[DFT-LDA] YNi2Zn (Pmma, no. 51): density of states N(E) averaged over approximately E_F ± 0.2 eV = 0.707 states/eV per atom
[r²SCAN+SOC] BaCaZn(110) surface (P4/mmm, no. 123), 5.5 Å film (remark: doubtful): density of states N(E) averaged over approximately E_F ± 0.2 eV = 1.062 states/eV per atom
[r²SCAN] CdSe (R3m): calculated largest spacing between adjacent energy levels near the Fermi level = 1.081 eV, calculated energy gap between occupied and unoccupied states = 1.081 eV; vs experimental value: CdSe (P63mc): band gap = 1.7 eV (bulk)
[HISS] MgLa2VO6 (R-3), (11-20) surface, 8.3 Å film: calculated E_g = 3.8 eV
[r²SCAN] Lu2O3 (lutetium sesquioxide) (R-3c, no. 167), (0001) surface plane, 4.9 Å film: surface energy per unit area = 1.7 J/m²
[HSE03] Ta3Au(110) surface (P4/mmm, no. 123), 9.5 Å film: workfunction = 4.7 eV
[N12-SX] FeGa3 (iron trigallide) (P42/mnm, no. 136), Ru_Fe defect, 1 in 8: calculated largest spacing between adjacent energy levels near the Fermi level = 0.875 eV, calculated energy gap between occupied and unoccupied states = 0.875 eV
[HISS] ScCo6Ge6(10-11) surface (P6/mmm, no. 191), 3.8 Å film: workfunction = 4.7 eV
[HSE06+D3] HfPt3S8 (C2/m, no. 12), freestanding sheet, 2 layers: cleavage energy = 0.3 J/m²
[Stillinger-Weber (force field)] ordered HgSe0.4Te0.6 (Imm2, no. 44): arithmetic mean of the Voigt and Reuss shear moduli = 15.85 GPa, aggregate Young's modulus Y (VRH) = 42.61 GPa, highest Γ-point phonon frequency of the simulation cell = 208.5 cm-1, Poisson's ratio (Voigt–Reuss–Hill average) = 0.345, longitudinal wave speed c_L in a polycrystal = 2.860 km s⁻¹, transverse acoustic velocity v_T in polycrystalline form = 1.393 km s⁻¹
[BEEF-vdW] KLiS(11-20) surface (P63/mmc, no. 194), 4.2 Å film: E_vac − E_VBM = 3.9 eV
[GGA-PBEsol] Ni3Sn2 (C2/m, no. 12): density of states N(E) averaged over approximately E_F ± 0.4 eV = 0.565 states/eV per atom